First-principles data

Crystal & Symmetry & Case & Functional & Remark & Result \\
\hline
AlB2-type NbB2 & P6/mmm & +2% uniaxial strain along [0001], other dimensions held & SevenNet-l3i5 (machine-learned potential) & - & energy relative to the unstrained cell 4.622 meV/atom; uniaxial stress, positive in tension 7.655 GPa \\
SiO2 & P6222 & +3% biaxial strain in the (0001) plane & PET-MAD-S 1.6 (machine-learned potential) & - & energy relative to the unstrained cell 10.97 meV/atom; mean in-plane stress, positive in tension 4.337 GPa \\
Si$_2$N$_2$O & Cmc2$_1$ & under biaxial strain of -1.6% in the (001) plane & PET-MAD-S 1.6 (machine-learned potential) & - & energy relative to the unstrained cell 6.028 meV/atom; mean in-plane stress, positive in tension -4.969 GPa \\
MgAg2GeTe4 & I-4 & -2.4% biaxial strain in the (001) plane, other dimensions held & PET-MAD-S 1.6 (machine-learned potential) & - & energy relative to the unstrained cell 11.05 meV/atom; mean in-plane stress, positive in tension -2.433 GPa \\
BaPbSn2O6 & P4/mmm & -1% uniaxial strain along [100] & PBEsol & - & energy relative to the unstrained cell 1.139 meV/atom; uniaxial stress, positive in tension -2.472 GPa \\
chalcopyrite CdGeAs$_2$ & - & +1.5% equibiaxial strain in (001), other strain components zero & LDA & - & energy relative to the unstrained cell 4.831 meV/atom; mean in-plane stress, positive in tension 2.050 GPa \\
TaW & Cmmm & under uniaxial strain of +3% in the [010] direction & SevenNet-0 (machine-learned potential) & - & energy relative to the unstrained cell 7.010 meV/atom; uniaxial stress, positive in tension 4.339 GPa \\
TaNbW2Se8 & Pmm2 & +1.6% biaxial strain in the (010) plane, other dimensions held & rev-vdW-DF2 & - & energy relative to the unstrained cell 6.766 meV/atom; mean in-plane stress, positive in tension 3.207 GPa \\
Ca$_2$Cd$_2$SbAsI$_2$ & Fmm2 & +3.6% [001]/[100] shear strain & SevenNet-0 (machine-learned potential) & - & energy relative to the unstrained cell -1.732 meV/atom; shear stress 0.037 GPa \\
hcp Ir & P6$_3$/mmc & under biaxial strain of -1.5% in the (11-20) plane & MEAM (force field) & - & energy relative to the unstrained cell 15.55 meV/atom; mean in-plane stress, positive in tension -11.90 GPa \\
CdCl$_2$ & R-3m & under biaxial strain of -1% in the (0001) plane & r2SCAN+D3(BJ)-ATM & - & energy relative to the unstrained cell 1.112 meV/atom; mean in-plane stress, positive in tension -0.720 GPa \\
InGaSSe & R3m & +1.6% equibiaxial strain in (0001), other strain components zero & PBE+D3 & - & energy relative to the unstrained cell 4.249 meV/atom; mean in-plane stress, positive in tension 1.585 GPa \\
Mn$_2$CoNi & Pmmm & +2.4% equibiaxial strain in (010), other strain components zero & PBE & doubtful & energy relative to the unstrained cell 10.15 meV/atom \\
ScInGaN$_3$ & Imm2 & under biaxial strain of -1.2% in the (001) plane & PET-OMat-S (machine-learned potential) & - & energy relative to the unstrained cell 2.104 meV/atom; mean in-plane stress, positive in tension -2.035 GPa \\
LiZr$_4$N$_4$Cl$_4$ & R-3m & under biaxial strain of -0.75% in the (0001) plane & PBE+D3(BJ) & - & energy relative to the unstrained cell 1.637 meV/atom; mean in-plane stress, positive in tension -1.999 GPa \\
TiF$_2$Br$_2$ & Cmmm & +1.6% equibiaxial strain in (010), other strain components zero & PBE+D3(BJ) & - & energy relative to the unstrained cell 4.986 meV/atom; mean in-plane stress, positive in tension 2.170 GPa \\
antifluorite K$_2$Te & - & +3.6% [001]/[110] shear strain & SCAN & - & energy relative to the unstrained cell 1.281 meV/atom; shear stress 0.251 GPa \\
ordered AlP$_{0.6}$As$_{0.4}$ & I-4m2 & under biaxial strain of -2.25% in the (110) plane & PBEsol & - & energy relative to the unstrained cell 8.376 meV/atom; mean in-plane stress, positive in tension -2.859 GPa \\
MnP-type NiSi & - & under biaxial strain of +1% in the (001) plane & PET-OMAD-S (machine-learned potential) & - & energy relative to the unstrained cell 1.993 meV/atom; mean in-plane stress, positive in tension 2.668 GPa \\
BiOF & R-3m & under biaxial strain of -1.2% in the (0001) plane & SevenNet-l3i5 (machine-learned potential) & - & energy relative to the unstrained cell 1.986 meV/atom; mean in-plane stress, positive in tension -1.665 GPa \\
Sr$_2$MgWO$_6$ & I4/m & under biaxial strain of -2% in the (001) plane & PET-OMAD-S (machine-learned potential) & - & energy relative to the unstrained cell 7.700 meV/atom; mean in-plane stress, positive in tension -5.140 GPa \\
ReRh & P4/mmm & under uniaxial strain of +2% in the [110] direction & PET-OMAD-S (machine-learned potential) & - & energy relative to the unstrained cell 5.938 meV/atom; uniaxial stress, positive in tension 6.838 GPa \\
brookite TiO$_2$ & - & +3% equibiaxial strain in (100), other strain components zero & SevenNet-0 (machine-learned potential) & - & energy relative to the unstrained cell 22.04 meV/atom; mean in-plane stress, positive in tension 9.632 GPa \\
Al2B3N4P & Imm2 & +2.25% shear strain between [001] and [100] & MACE-MPA-0+D3(BJ) (machine-learned potential) & - & energy relative to the unstrained cell 2.049 meV/atom; shear stress 3.343 GPa \\
VW$_2$Ge$_3$Si$_3$ & Cm & under biaxial strain of -4.5% in the (001) plane & PET-MAD-S 1.6 (machine-learned potential) & - & energy relative to the unstrained cell 86.51 meV/atom; mean in-plane stress, positive in tension -24.24 GPa \\
SnSSe & Cc & under uniaxial strain of +1.6% in the [010] direction & PBEsol & - & energy relative to the unstrained cell 0.102 meV/atom; uniaxial stress, positive in tension 0.103 GPa \\
In$_2$Ga$_3$N$_2$As$_3$ & Imm2 & under uniaxial strain of -1% in the [100] direction & r2SCAN+D3(BJ) & - & energy relative to the unstrained cell 0.832 meV/atom; uniaxial stress, positive in tension -1.296 GPa \\
chalcopyrite MgSiN$_2$ & - & under uniaxial strain of -2.25% in the [110] direction & PBE & - & energy relative to the unstrained cell 3.549 meV/atom; uniaxial stress, positive in tension -4.673 GPa \\
MnFe$_3$Ni$_4$ & P2/m & +1.5% equibiaxial strain in (001), other strain components zero & MEAM (force field) & - & energy relative to the unstrained cell 6.246 meV/atom; mean in-plane stress, positive in tension 5.536 GPa \\
hexagonal diamond (C) & - & +2% equibiaxial strain in (0001), other strain components zero & MACE-MPA-0 (machine-learned potential) & - & energy relative to the unstrained cell 17.60 meV/atom; mean in-plane stress, positive in tension 23.76 GPa \\
MgZn$_2$O$_3$ & I-4m2 & +2.4% equibiaxial strain in (001), other strain components zero & revPBE & - & energy relative to the unstrained cell 10.53 meV/atom; mean in-plane stress, positive in tension 5.453 GPa \\
Ti$_2$VCN$_2$ & P-3m1 & +1.6% strain along [0001], no Poisson relaxation & GFN1-xTB (tight binding) & - & energy relative to the unstrained cell 2.839 meV/atom; uniaxial stress, positive in tension 5.614 GPa \\